Simulation summary

## free pair of neutral beryllium and tellurium atoms, unrestricted formalism, lowest electronic state obtained
scalar-relativistic r²SCAN results
expectation value of S² at a separation of 0.125 Å: 2.00
expectation value of S² at a separation of 0.15 Å: 0.00
expectation value of S² at a separation of 0.2 Å: 0.00
expectation value of S² at a separation of 0.25 Å: 0.00
expectation value of S² at a separation of 0.3 Å: 0.00
expectation value of S² at a separation of 0.35 Å: 0.00

## an isolated pair of neutral B and N atoms, lowest electronic state found, spin-unrestricted
scalar-relativistic r²SCAN results
expectation value of S² at a separation of 0.05 Å: 0.00
expectation value of S² at a separation of 0.07 Å: 0.38
expectation value of S² at a separation of 0.1 Å: 0.80
expectation value of S² at a separation of 0.125 Å: 2.00
expectation value of S² at a separation of 0.15 Å: 0.58
expectation value of S² at a separation of 0.2 Å: 0.00